CrFeCo₂ (P4/mmm) by r2SCAN → magnetisation 0.47 T, spin polarisation at Fermi level -91 %
MnAmSbO₆ (P3̄1c) by r2SCAN+U → magnetisation 0.91 T